ωB97M-V//r2SCAN+rVV10 run on hydroxylated α-cristobalite SiO2(101) with 4.9 single silanols per nm², reaction O-H* + SiMe3(NC4H8) → O-SiMe3* + pyrrolidine (first ligand exchange), lateral cell area of 1.63 nm² (remark: r2SCAN+rVV10 missed its lab check on barriers; a higher saddle may lie on the way; a lower path may exist) finished: energy barrier measured from the adsorbed state = 0.41 eV, TS energy vs. separated reactants = -0.64 eV
r2SCAN+rVV10 run on (111)-oriented silicon in which every top surface atom carries one H atom, etch step (*Si)GeH2(OH) → *SiH + GeH(OH)(g) (GeH(OH) leaving), 1.15 nm² slab model (remark: this method missed its lab check on barriers) finished: activation energy E_a = 1.47 eV, activation energy of the reverse reaction starting from the adsorbed products = 0.37 eV, overall energy barrier (largest increase from any state to a subsequent one, including desorption) = 1.49 eV